First-principles data

[r²SCAN] Al2MgN4Si (I-42m, no. 121): computed least direct gap = 4.03 eV
[HSE] CdBeSe2 (I-42d): volume = 22.2 Å³/atom
[r²SCAN] Ga9N7O (P3m1, no. 156): volume = 12.2 Å³/atom
[Boltzmann equation in PET-MAD, on a structure that the potential relaxed and DFT didn't] Ag2BeSnTe4 (I-42m), temperature: 300: mean lattice thermal conductivity at 300 K by the Boltzmann equation in a learned potential = 3.04 W/(m K), lattice thermal conductivity in its best direction at 300 K by the Boltzmann equation in a learned potential = 3.19 W/(m K), lattice thermal conductivity in its worst direction at 300 K by the Boltzmann equation in a learned potential = 2.73 W/(m K), ratio of the best direction's lattice thermal conductivity to the worst's at 300 K by the Boltzmann equation in a learned potential = 1.17, mean lattice thermal conductivity with one isotope of each element at 300 K by the Boltzmann equation in a learned potential = 3.07 W/(m K), mean width of the phonons, as a share of their frequency, at 300 K by the Boltzmann equation in a learned potential = 1.81 %